Formula & Theory & Remark & Overall diffusion activation energy (migration plus any defect formation) [eV] \\
\hline
Ni diffusion in bulk hcp Ru & DFT-PBEsol & the same calculation in r2SCAN missed its lab check & 5.11 \\